Calculated properties

TM predicts that Zn₂GeSiSb₄ (space group I4̄2m) has a density of states within about 0.2 eV of the Fermi level of 0.089 states/eV per atom.

DFT-r2SCAN gives Mo₃Rh (space group Pm3̄n) (same cell size and shape as Nb₃Rh) a density of states within about 0.2 eV of the Fermi level of 1.412 states/eV per atom.

DFT-HSE06 predicts that 1T-chromium ditelluride has a density of states within about 0.2 eV of the Fermi level of 0.367 states/eV per atom, a spin polarisation near the Fermi level of 14.35 % and a largest spin moment on one atom of 3.329 μB.

DFT-PBEsol predicts that Sc₂NiSb (space group Amm2) (same cell size and shape as Sc₂NiAs) has a density of states within about 0.2 eV of the Fermi level of 0.628 states/eV per atom and a mean Fermi velocity of 2.831 10⁵ m/s.

DFT-PBEsol predicts that Al₅NAs₄ (space group Imm2) has a density of states within about 0.2 eV of the Fermi level of 0.023 states/eV per atom, a shear modulus (Hill average) of 43.87 GPa, a Young's modulus (Hill average) of 111.7 GPa, a Poisson's ratio (Hill average) of 0.273, a longitudinal speed of sound in a polycrystal of 6.089 km/s and a transverse speed of sound in a polycrystal of 3.404 km/s.

TM predicts that Ba₂MnZn₂As₂O₂ (space group I4/mmm) ((001)-plane biaxial strain: +1%, cell clamped out of plane) has a density of states within about 0.2 eV of the Fermi level of 0.102 states/eV per atom, a spin polarisation near the Fermi level of -10.32 % and a largest spin moment on one atom of 4.285 μB.

DFT (LDA) predicts that Ca₂AuCuP₂ (space group P6̄m2) has a density of states within about 0.2 eV of the Fermi level of 0.187 states/eV per atom.

DFT-PBEsol predicts that BaLaAuGa (space group F4̄3m) has a density of states within about 0.2 eV of the Fermi level of 0.712 states/eV per atom, a mean Fermi velocity of 4.964 10⁵ m/s, a shear modulus (Hill average) of 17.71 GPa, a Young's modulus (Hill average) of 47.38 GPa, an elastic constant C11 of 66.44 GPa and an elastic constant C12 of 39.63 GPa.

r2SCAN+rVV10 predicts that Ti₄MoCo₃ (space group P4/mmm) has a density of states within about 0.2 eV of the Fermi level of 0.899 states/eV per atom.

LDA+SOC predicts that dhcp Pd (space group P63/mmc) has a density of states within about 0.2 eV of the Fermi level of 2.065 states/eV per atom and a mean Fermi velocity of 2.436 10⁵ m/s.

DFT-HSE06 predicts that Rb2NaZnF6 (space group Fm-3m) (on the lattice of K2NaZnF6) (remark: doubtful: the average over energy may be far from the value at the Fermi level itself, and can even change the other way) has a density of states within about 0.2 eV of the Fermi level of 0.792 states/eV per atom.

DFT-r2SCAN gives Hf2RhAl3 (space group R-3m) a density of states within about 0.2 eV of the Fermi level of 0.668 states/eV per atom, a Drude plasma energy (mean over directions) of 4.064 eV, a Drude plasma energy (in the basal plane) of 3.788 eV, a Drude plasma energy (along c) of 4.568 eV, a resistivity times mean free path, ρλ (mean over directions) of 13.36 10⁻¹⁶ Ω m² and a resistivity times mean free path, ρλ (in the basal plane) of 15.65 10⁻¹⁶ Ω m².

rMS-RPBEl predicts that WAlO₄ (space group Cmmm) (-1.5% uniaxial deformation along [001]) has a density of states within about 0.2 eV of the Fermi level of 0.199 states/eV per atom, an energy relative to the unstrained cell of 2.893 meV/atom and a uniaxial stress, positive in tension of -5.854 GPa.

HSE12s gives Zr₄PdAg₃ (space group P4/mmm) a density of states within about 0.2 eV of the Fermi level of 0.928 states/eV per atom.

MS2 gives ZrAl₂Ga (space group I4/mmm) (same cell size and shape as ZrAl₂Si) a density of states within about 0.2 eV of the Fermi level of 0.287 states/eV per atom and a mean Fermi velocity of 7.090 10⁵ m/s.

PBEsol+SOC gives CeZn2GaAl (space group Imm2) a density of states within about 0.2 eV of the Fermi level of 2.066 states/eV per atom, a largest spin moment on one atom of 0.546 μB and a largest orbital moment on one atom, in size of 0.612 μB.